Within r²SCAN+rVV10, Nb on N's site in free-standing monolayer h-BN (remark: the conduction band edge is a weakly bound state; such values missed their lab check) is found to have a transition level below conduction band (+2/+1) of 6.88 eV. Within r²SCAN on HSE06 geometries, the Zr-C pair (Zr<sub>Hf</sub>–C<sub>O</sub>) in o-HfO<sub>2</sub> in Pca2<sub>1</sub> (charge -1, spin 1/2, on the O site with 4 Hf at a mean 2.18 Å, about C1 symmetry, nucleus: Hf with 6 O at 2.08 to 2.31 Å and 1 C at 2.22 Å, 2.22 Å from the atom with the most spin) (remark: this charge is never the stable one; the electron may be partly the host's own) is found to have a net spin on the atom (in its Voronoi cell) of 0.040 electrons. A Ga atom (bonded to 5 O at 1.87 to 2.10 Å) in amorphous indium-gallium oxide (2:1 In:Ga) (quenched sample no. 4, free of defects) was studied in HSE06 on r²SCAN geometries (remark: such values missed their lab check; a learned potential made the glass), where its quadrupole coupling C_Q of ⁷¹Ga equals 11.8 MHz. The band of the O-C stretch of CH3 bonded to O (3 modes per cell) at the reacting site after the step O-H* + Si(nPr)(OMe)3 → O-Si(nPr)(OMe)2* + MeOH on amorphous SiO2 with 4.1 OH per nm² (1.5 nm² cell) was studied in r²SCAN+rVV10 (remark: not checked against measurements; one small patch, and a learned potential made the glass; the product may have lower forms), where its infrared intensity (per cell, field normal to the surface) equals 77 km/mol. Within harmonic transition-state theory on optB88-vdW//rev-vdW-DF2, the reaction SiH2Cl2* → SiHCl2* + H* on Si-terminated MnP-type RhSi(011) (axes b < a < c) precovered with 8.8 Cl per nm² (1.58 nm² cell) (remark: the same calculation in rev-vdW-DF2 missed its lab check on clean surfaces' barriers) is found to have a log10 of the forward rate constant in s⁻¹ (200 °C) of 1.5, a log10 of the forward rate constant in s⁻¹ (300 °C) of 3.2, a log10 of the forward rate constant in s⁻¹ (400 °C) of 4.4 and a log10 of the reaction probability per collision from the gas (300 °C, if the layer doesn't block it) of -9.3. An O atom (bonded to 4 Zn; 3.77 Å from the defect) at an O vacancy (charge 0; the missing O was bonded to 2 Ga and 1 Zn; nearest metals Ga at 1.6 Å, Ga at 1.8 Å, Zn at 2.5 Å, Zn at 3.0 Å and Zn at 3.4 Å) in amorphous gallium-zinc oxide (1:5 Ga:Zn) was studied in LAK on r²SCAN geometries (remark: such values missed their lab check; a learned potential made the glass; the sign means little, as η is near 1), where its quadrupole coupling C_Q of ¹⁷O equals -2.66 MHz. Within HISS, F on N's site next to Sc on Ga's site in wurtzite GaN in P63mc (net spin 1 μB at charge +1 and 0 μB at charge 0) (remark: one charge is never the lowest (negative U); it has rearranged away from the named sites) is found to have a mass-weighted displacement ΔQ between the charge states (+1/0) of 3.25 amu^½ Å and a largest displacement of an atom between the charge states (+1/0) of 0.46 Å. Interstitial Cr in orthorhombic Sb<sub>2</sub>Se<sub>3</sub> was studied in DD-RSH-CAM (remark: a lower state may be missing; this method missed its lab check on levels), where its zero phonon line (electron capture at charge +3) equals 1.06 eV, its relaxation energy (electron capture at charge +3) equals 0.40 eV, its mean phonon energy (electron capture at charge +3) equals 16 meV, its lower bound on the Huang Rhys factor (electron capture at charge +3) equals 24.9, its classical barrier to nonradiative capture (electron capture at charge +3) equals 0.27 eV and its emission peak if radiative (electron capture at charge +3) equals 0.66 eV. The Hf-Be pair (Hf<sub>Ga</sub>–Be<sub>Ga</sub>) in β-Ga<sub>2</sub>O<sub>3</sub> (lowest-energy configuration for each charge state) was studied in DD-r²SCAN (remark: not checked against measurements), where its relaxation volume (charge +1, Fermi level at the valence band top) equals 1.9 Å³ and its relaxation volume (charge +1, Fermi level at the conduction band bottom) equals 9.1 Å³. Within r²SCAN, an O atom (bonded to 4 In and 1 Zn at 2.14 to 2.51 Å) in amorphous In-Ga-Zn-O (In:Ga:Zn = 5:1:3) (quenched sample no. 6, free of defects) (remark: such values missed their lab check; a learned potential made the glass) is found to have a quadrupole coupling C_Q of ¹⁷O of 3.17 MHz and a field-gradient asymmetry η of 0.33. La on Hf's site next to interstitial H in HfSiO4 in I41/amd (in its lowest form at each charge) was studied in HSE (remark: the supercell may bias an open shell's anisotropy; not checked against measurements), where its slope of the formation energy with tensile biaxial strain in the (001) plane (charge +2, Fermi level at the valence band top) equals -287 meV/%, its slope of the formation energy with tensile strain under uniaxial stress along [100] (charge +2, Fermi level at the valence band top, minimum over orientations) equals -155 meV/% and its slope of the formation energy with tensile strain under uniaxial stress along [100] (charge +2, Fermi level at the valence band top, maximum over orientations) equals -118 meV/%. Within LAK on r²SCAN geometries, a Zn atom (bonded to 3 O; to 4 O without the defect; 2.65 Å from the defect) at an O vacancy holding one H (charge +1; as H on metal; the missing O was bonded to 2 In and 2 Zn; nearest metals Zn at 1.8 Å, In at 2.0 Å, In at 2.5 Å, Zn at 2.7 Å and In at 3.5 Å) in amorphous In-Ga-Zn-O (In:Ga:Zn = 2:1:3) (remark: such values missed their lab check; a learned potential made the glass) is found to have a quadrupole coupling C_Q of ⁶⁷Zn of 51.5 MHz.